First-principles data

With PET-OMAD-S (machine-learned potential), we obtain for SnSi3CGe3 (Pmm2) a lowest zone-center optical phonon frequency (negative if imaginary) of 86.54 1/cm.
With GGA-PBEsol, we obtain for MgSiO₃ (C2/m, monoclinic) (+3% biaxial strain in the (001) plane) a calculated minimum direct band gap of 4.282 eV. In experiments on unstrained MgSiO3 (enstatite, Pbca), the band gap is 8.8 eV (300 K, normal-incidence specular reflectance).
Calculations on Cu₄AgPt (Cm, monoclinic) with PET-OMat-S (machine-learned potential) yield an E_f of -0.02 eV atom⁻¹.
Calculations on PtCo₂Ir (C2/m, monoclinic) (+1% biaxial strain in the (001) plane) with GGA-PBEsol yield a net magnetization of 1.02 μB/atom.